## Sn5O6 (P21/c)
r2SCAN results
enthalpy of formation: -1.5 eV per atom

## rhombohedral Al8C3N4 (R-3m, #166)
r2SCAN results
enthalpy of formation: -0.9 eV per atom

## ScPa3N4 (P4/nmm)
r2SCAN results
enthalpy of formation: -1.8 eV per atom

## tetragonal CsIr6Zn4As2 (P4/mmm, #123)
r2SCAN results
enthalpy of formation: -0.3 eV per atom